DFT results

We ran r2SCAN+U on monoclinic Ca1 Ni1 O5 V1 (space group C2/c) and found that its maximum local magnetic moment is 1.46 μ_B, its spontaneous magnetization is 0.00 T, its absolute spin polarisation at the Fermi level is 0.00 % and its lowest energy among non-FM spin configurations, referenced to FM is -7 meV per magnetic atom.
When rhombohedral Ni7 O24 Ti9 (space group R3) is calculated with r²SCAN (remark: the magnetic order is undecided), the maximum local magnetic moment is 1.60 μ_B, the spontaneous magnetization is 0.35 T, the absolute spin polarisation at the Fermi level is 100 % and the lowest energy among non-FM spin configurations, referenced to FM is 1 meV per magnetic atom.
When V8Ru4Pd3 (space group I4/mmm) is calculated with r²SCAN (remark: the magnetic order is undecided), the maximum local magnetic moment is 1.40 μ_B, the spontaneous magnetization is 0.00 T, the absolute spin polarisation at the Fermi level is 0.00 % and the lowest energy among non-FM spin configurations, referenced to FM is -0.7 meV per magnetic atom.
When MnFeCo2Ni2GaGe (space group P-4m2) is calculated with r²SCAN, the maximum local magnetic moment is 3.63 μ_B, the spontaneous magnetization is 1.39 T and the lowest energy among non-FM spin configurations, referenced to FM is 70 meV per magnetic atom.
We ran r²SCAN on rhombohedral Co6 Mo1 Ni3 Ti2 (space group R3m) and found that its maximum local magnetic moment is 0.99 μ_B, its spontaneous magnetization is 0.33 T, its absolute spin polarisation at the Fermi level is 38 % and its lowest energy among non-FM spin configurations, referenced to FM is 6 meV per magnetic atom.
We ran r²SCAN on tetragonal Al1 Co8 Ga3 Ta4 (space group I4/mmm) and found that its maximum local magnetic moment is 1.16 μ_B, its spontaneous magnetization is 0.45 T, its absolute spin polarisation at the Fermi level is 100 % and its lowest energy among non-FM spin configurations, referenced to FM is 131 meV per magnetic atom.
When trigonal gadolinium(II) oxide (space group P3m1) is calculated with r2SCAN+rVV10 (remark: the magnetic order is undecided), the maximum local magnetic moment is 7.68 μ_B, the spontaneous magnetization is 0.18 T, the absolute spin polarisation at the Fermi level is 8 % and the lowest energy among non-FM spin configurations, referenced to FM is -7 meV per magnetic atom.
We ran r²SCAN on orthorhombic B4 Hf1 Mn1 (space group Cmmm) and found that its maximum local magnetic moment is 1.74 μ_B, its spontaneous magnetization is 0.00 T, its absolute spin polarisation at the Fermi level is 0.00 % and its lowest energy among non-FM spin configurations, referenced to FM is -29 meV per magnetic atom.
We ran r²SCAN on trigonal C4 Hf2 Sc3 Ti1 (space group P3̄m1) (remark: the magnetic order is undecided) and found that its maximum local magnetic moment is 0.06 μ_B, its spontaneous magnetization is 0.02 T and its absolute spin polarisation at the Fermi level is 6 %.
We ran r2SCAN+U on triclinic Cu1 Li1 Nd3 O28 S4 Sn1 Te4 (space group P1) (remark: 4f moments left out; the magnetic order is undecided) and found that its maximum local magnetic moment is 0.73 μ_B, its spontaneous magnetization is 0.02 T and its lowest energy among non-FM spin configurations, referenced to FM is 0.0 meV per magnetic atom.
When Ni8O7 (space group P-3m1) is calculated with r²SCAN, the maximum local magnetic moment is 1.57 μ_B, the spontaneous magnetization is 0.00 T and the lowest energy among non-FM spin configurations, referenced to FM is -184 meV per magnetic atom.
When LiGdCu8Mg2Si4Te4Se12 (space group Pm) is calculated with r²SCAN (remark: the magnetic order is undecided), the maximum local magnetic moment is 6.99 μ_B and the spontaneous magnetization is 0.11 T.